Simulation summary

When Rb7RhO6 (Ibam) is calculated with r2SCAN, the nearest-neighbour Rh–O distance is 1.89 Å and the nearest-neighbour Rb–O distance is 2.71 Å.
We ran r2SCAN on Ca2Cu4Ga5 intermetallic (Immm, #71) and found that its nearest-neighbour Cu–Ga distance is 2.50 Å and its nearest-neighbour Ca–Cu distance is 2.95 Å.
We ran r2SCAN+rVV10 on magnesium zirconium selenide (MgZrSe3) (P21/m, #11) and found that its nearest-neighbour Mg–Se distance is 2.60 Å and its nearest-neighbour Zr–Se distance is 2.60 Å.
We ran r2SCAN on AcRhTcO6 (P312) and found that its nearest-neighbour Tc–O distance is 1.93 Å, its nearest-neighbour Rh–O distance is 2.00 Å and its nearest-neighbour Ac–O distance is 2.54 Å.